Simulation summary

r2SCAN meta-GGA predicts that double perovskite LiLa2RuO6 has a calculated direct band gap of 1.28 eV.
r2SCAN+rVV10 predicts that SnSbTe3 [P21/m] has a modulus of rigidity (G) of 11 GPa and an E of 30 GPa.